Calculated properties

1. vacancy on the Si site near the SiO2-on-4H-SiC(1-100) interface, 1.1 Å into 4H-SiC from interface 2, site bonded to 3 C + 1 O: HSE06 (remark: one site in one model; a metastable level; includes a wider rearrangement of the stack; its rebonding leaves an atom further out short of a bond; a broken-symmetry spin state; this method missed its lab check) E(-1/-2) − EV in terms of the 4H-SiC valence band edge 2.27 eV, -1/-2 transition level below the CBM of 4H-SiC 0.87 eV, trap energy ET − EV for the -1/-2 transition, with respect to the a-SiO2 valence band 4.77 eV, depth of the (-1/-2) defect level below the conduction band edge of amorphous SiO2 2.71 eV